Calculated properties

Compound  Symmetry  Theory  Result
VBaRb2I6  P2_1/c  DFT-PBE  ρ 4.13 g/cm^3; formation energy ΔEcp relative to the most competing phases 55 meV atom⁻¹; cohesive energy (E_coh) 2.92 eV/atom
Mn2Sr5O9  Imm2  r²SCAN+U  formation energy -2.68 eV/atom